Computed values

AgLuTe2(001) surface (P-421m), 9.2 Å thick by DFT (PBEsol) => γ_surf 0.34 J m-2
ordered In0.5Al0.5Se(100) surface (P-1), 14.8 Å thick by HSE06 hybrid DFT (remark: doubtful: it includes the strain energy of another functional's geometry) => γ_surf 0.44 J m-2
Co5Ge3(10-11) surface (P63/mcm), 9.3 Å thick by PET-OMat-S (machine-learned potential) => γ_surf 1.55 J m-2
ordered CdS0.5Se0.5(110) surface (I-42d), 8.4 Å thick by r2SCAN+D4 => γ_surf 0.49 J m-2
AlRh3(100) surface (I4/mmm), 3.8 Å thick by DFT-LDA (remark: doubtful: it includes the strain energy of another functional's geometry) => γ_surf 2.85 J m-2
AlPd3(101) surface (I4/mcm), 4.4 Å thick by DFT (PBEsol) => γ_surf 1.71 J m-2
Rh8Ru(100) surface (I4/mmm), 16.0 Å thick by PET-OMat-S (machine-learned potential) => γ_surf 2.36 J m-2
Cu6Y2Ca(10-10) surface (P6/mmm), 6.3 Å thick by r2SCAN+SOC (remark: doubtful: it includes the strain energy of another functional's geometry) => γ_surf 1.41 J m-2
Ag2SrLi2P2(10-11) surface (R-3m), 7.4 Å thick by DFT (PBEsol) => γ_surf 1.15 J m-2
WSi2C3(100) surface (Imm2), 7.6 Å thick by PET-OMat-S (machine-learned potential) => γ_surf 1.86 J m-2
InFeHf2(110) surface (P4/mmm), 4.3 Å thick by mBEEF (remark: doubtful: it includes the strain energy of another functional's geometry) => γ_surf 1.45 J m-2
SnRh2Ba(10-10) surface (P63/mmc), 7.9 Å thick by r2SCAN+SOC (remark: doubtful: it includes the strain energy of another functional's geometry) => γ_surf 1.30 J m-2